1. α-cristobalite SiO2(101) with 4.9 single silanols per nm², band of the bend of OH bonded to Hf and Si (mixed with the torsion of OH bonded to B; the lower in wavenumber of 2 such; one mode per cell) at the reacting site after the step B-O-H* + Hf(NMe2)4 → B-O-Hf(NMe2)3* + HNMe2 (earlier: BCl3 binds at O-H and loses Cl as HCl, then H2O replaces the grafted group's Cl with OH, releasing HCl (twice)), 1.6 nm² cell: r²SCAN+rVV10 (remark: not checked against measurements; the product may have lower forms; less sure, as it couples to atoms that were held) IR intensity per cell from the dynamic dipole normal to the surface 31 km/mol